Computed values

crystal & system & method & remark & result \\
\hline
wurtzite GaN with B on 16.7% of the cation sites & (0001) film at +1% biaxial strain, one quasi-random Ga40B8N48 cell, uniform polarization reversal through the layered hexagonal structure & DFT-r2SCAN & - & spontaneous polarization (half the charge switched along c) 138.3 μC/cm² \\
4H-SiC (P63mc) with Al on 6.25% of the C sites (3.0×10²¹ cm⁻³) & periodic array of neutral dopants, site beside 4 Si (hexagonal), at the undoped r2SCAN lattice, site symmetry 3m, no spin-orbit coupling & HSE06 on r²SCAN geometries & not checked against measurements; another form is close in energy, and other methods may prefer it & calculated mean energy of the third-lowest minority-spin impurity band in the gap (above the valence band edge) 2.89 eV; calculated bottom of the third-lowest minority-spin impurity band in the gap (above the valence band edge) 1.77 eV; calculated top of the third-lowest minority-spin impurity band in the gap (above the valence band edge) 3.61 eV; filling of the third-lowest minority-spin impurity band in the gap 22 %; share on Al of the third-lowest minority-spin impurity band in the gap 24 %; share on Al's neighbors of the third-lowest minority-spin impurity band in the gap 38 % \\